formula & system & method & remark & activation barrier (from the adsorbed state) [eV] & transition-state energy (relative to the separated reactants) [eV] \\
\hline
non-crystalline SiO₂ with 4.1 surface OH groups per square nanometer & reaction OH* + Hacac → acac* + H2O (Hacac = acetylacetone (enol)), 1.45 nm² supercell & optB88-vdW//r²SCAN+rVV10 & r2SCAN+rVV10 missed its lab check on barriers; a higher saddle may lie on the way; one patch of a glass that a learned potential made; the slab has a lower form & 1.50 & 0.18 \\